{"formula": "SnAu2O3", "sg": "P212121, orthorhombic", "xc": "r²SCAN", "mean atomic volume [A^3/atom]": 15.7}
{"formula": "GdNiSO7H3", "sg": "Pnma, orthorhombic", "xc": "r2SCAN+U", "density [g/cm^3]": 4.55, "signed distance to the hull of all other phases (positive above) [meV per atom]": -20}
{"formula": "Bi2Ba3Se6", "sg": "C2/m, monoclinic", "xc": "HSE", "calculated bandgap energy [eV]": 1.24}
{"formula": "Cd2HgSeS2", "sg": "Imm2, orthorhombic", "xc": "r2SCAN+rVV10", "shear modulus of elasticity [GPa]": 15, "tensile modulus [GPa]": 41}
{"formula": "In2Zn3O6", "sg": "P1, triclinic", "xc": "r²SCAN", "shear modulus of elasticity [GPa]": 46, "tensile modulus [GPa]": 124}
{"formula": "HfZnO3", "sg": "R-3c, rhombohedral", "xc": "r²SCAN", "high-frequency dielectric constant ε∞ (r2SCAN)": 4.38}
{"formula": "Bi2SeS5", "sg": "Cmcm", "xc": "HSE", "calculated direct band gap [eV]": 0.48}
{"formula": "(001) Tm5S7 surface", "sg": "C2/m, monoclinic", "xc": "r²SCAN", "non-dissociative NH3 adsorption energy with the r2SCAN functional [eV]": -1.33}
{"formula": "(131) BiZr3O surface", "sg": "Cmcm, orthorhombic", "xc": "r²SCAN", "remark": "perhaps lowered by a distortion", "surface formation energy [J m-2]": 0.94}
{"formula": "AlGeTe3", "sg": "P-31m, trigonal", "xc": "an optimally tuned hybrid (PBE-based)", "tuned short-range Hartree–Fock exchange fraction [%]": 28.8, "second central moment of the Wannier function used in the tuning procedure [Å²]": 3.18}
{"formula": "WY7Si8O28", "sg": "P1, triclinic", "xc": "r2SCAN0", "heat of formation [eV/atom]": -3.41}
{"formula": "β-diniobium nitride", "xc": "GGA-PBEsol", "B0 [GPa]": 277}